Computed values

r2SCAN+rVV10 gives the etch step (*Si)GeCl3 → *SiCl + GeCl2(g) (GeCl2 leaving; once the site has reacted with 2 HCl) on (100)-oriented Si0.5Ge0.5 with a 2×1 surface whose dimer atoms each carry one Cl (1.22 nm² cell, at the germanium atom that initially has bonds of 2.15, 2.15 and 2.15 Å to chlorine and 2.43 Å to silicon and loses the 2.15 and 2.43 Å bonds) (remark: includes the strain of a crowded layer; may include the relief of strain in an etched pit; one random arrangement of the alloy) a length of the new Si-Cl bond in the product of 2.08 Å.
r2SCAN+rVV10 gives the etch step (*N)2(*NH)SiCl + HCl(g) + H2O(g) → (*N)2SiCl2···*NH2 + H2O(g) (HCl adding across the Si-N back bond (to *NH), with H2O as the proton's relay) on β-Si3N4(0001) with 6.0 Cl and 6.0 NH per nm² (1.50 nm² cell) a length of the new Si-Cl bond in the product of 2.26 Å and a length of the new N-H bond in the product of 1.03 Å.
r2SCAN+rVV10 predicts that the etch step (*O)2SiCl2 + HCl(g) → (*O)SiCl3 + *OH (HCl breaking the Si-O back bond; once the site has reacted with 1 HCl) on Cl-terminated α-cristobalite SiO2(101) (4.9 Cl nm⁻²) (periodic slab with a lateral area of 1.63 nm²) has a length of the new Si-Cl bond in the product of 2.05 Å and a length of the new O-H bond in the product of 0.97 Å.